compound; space group; system; method; remark; Eem for hole capture at q = -2 (vertical, if radiative) [eV]
monoclinic HfO2; P2_1/c; Ta_{Hf}-H_{i} complex, total spin moment of 1 μB in the -1 charge state and 2 μB in the -2 charge state, with a metastable structure in the -1 charge state; DD-r²SCAN; "the pair isn't bound at some charges; the host also self-traps holes; such values missed their lab check"; 4.78